InCr2LiF8 (I422), -1.2% isotropic strain within the (001) plane | CHGNet 0.3.0 (machine-learned potential) | energy relative to the unstrained cell: 1.404 meV/atom | mean in-plane stress, positive in tension: -1.471 GPa